Calculated properties

4H-SiC (P63mc, No. 186), B substituting for Si paired with a Si-site vacancy, Si(h)–Si(h) pair, M = 3 μB (q = -2), M = 2 μB (q = -3), metastable at q = -3
functional: r²SCAN
remark: the spin is unsure; the pair isn't bound at some charges; such values missed their lab check
structural relaxation energy of the q = -2 state from the atomic positions of the q = -3 state: 0.31 eV
HR factor, q = -2, starting at the q = -3 geometry: 4.4
effective phonon energy at charge -2, -2/-3 configuration coordinate: 60 meV
structural relaxation energy of the q = -3 state from the atomic positions of the q = -2 state: 0.31 eV
HR factor, q = -3, starting at the q = -2 geometry: 4.2
effective phonon energy at charge -3, -2/-3 configuration coordinate: 63 meV

m-HfO2, Ta in an interstitial position, q = -2, S = 1/2, approximately C1 symmetry
functional: HSE
remark: this charge is never the stable one
spin population summed over all Hf atoms: 0.19 electrons
spin population summed over all O atoms: 0.31 electrons
spin population summed over all Ta atoms: 0.51 electrons

near-interface H interstitial in Si3N4/Si(001), site in a-Si3N4 at 1.5 Å from interface no. 1, bound to 1 N in the +1 state and to 1 Si in the -1 state
functional: HISS
remark: one site in one model; the same calculation in HSE06 missed its lab check
E(+1/-1) − E_V, with E_V of Si: 1.14 eV

SiO2/Si0.75Ge0.25(001) strained to Si, Si atom (bonded to 2 O at 1.64 to 1.65 Å and 2 Si at 2.31 to 2.33 Å; 0.9 Å into the Si0.75Ge0.25 from the interface) in a stack
functional: HSE06 ΔSCF
remark: atoms' shifts narrowly missed their lab check; one small model of the interface; the alloy is an ordered stand-in; the frozen core made Si's shifts 12% too large in test molecules
Si 2p core-electron binding energy shift (ΔCEBE), with the Si0.75Ge0.25 interior average set to zero: 1.66 eV

amorphous oxide with a metal composition of In:Ga:Zn = 3:1:2, O atom (bonded to 3 In; to 4 In without the defect; 2.20 Å from the defect) at an O vacancy (charge 0; the missing O was bonded to 3 In and 1 Zn; nearest metals Zn at 1.6 Å, In at 1.9 Å, In at 2.5 Å, In at 2.9 Å and In at 3.1 Å)
functional: r²SCAN
remark: not checked against measurements; a learned potential made the glass; it may ionize in a larger cell; with the core hole its sign may differ
initial-state O 1s core-level shift (CLS) from the mean O binding energy in the defect-free film: -0.13 eV
ΔE_B(O 1s, initial state) with respect to the same site in the defect-free cell: -0.34 eV

amorphous oxide with a metal composition of In:Ga:Zn = 2:1:2, O atom (bonded to 3 In; to 3 In and 1 Ga without the defect; 2.88 Å from the defect) at an O vacancy holding one H (charge +1; as H on metal; the missing O was bonded to 2 In and 2 Zn; nearest metals In at 2.1 Å, In at 2.3 Å, Zn at 2.5 Å, Zn at 3.1 Å and In at 3.7 Å)
functional: HSE06 on r2SCAN geometries
remark: such values missed their lab check; a learned potential made the glass; the sign means little, as η is near 1
electric quadrupole coupling constant C_Q of the O-17 nucleus: 3.69 MHz

gaseous butanal, O atom (bonded to C), isolated molecular species
functional: PBEsol ΔSCF on r2SCAN+rVV10 geometries
O 1s CEBE (vs. vacuum, calibrated to one measured line): 538.29 eV
O 1s CLS relative to O coordinated to 2 H in an isolated H2O molecule: -1.61 eV

NiSi(111) (Ni/Si-terminated) with an acac adlayer, 1.54 nm² cell, acac: acetylacetonate
functional: rev-vdW-DF2
remark: not checked against measurements
integral formation energy per adsorbate at 0.6 nm⁻² coverage, vs. CH4(g), H2O(g) and H2(g): 3.04 eV
integral formation energy per adsorbate at 1.3 nm⁻² coverage, vs. CH4(g), H2O(g) and H2(g): 2.95 eV
integral formation energy per adsorbate at 1.9 nm⁻² coverage, vs. CH4(g), H2O(g) and H2(g): 3.05 eV
integral formation energy per adsorbate at 2.6 nm⁻² coverage, vs. CH4(g), H2O(g) and H2(g): 3.17 eV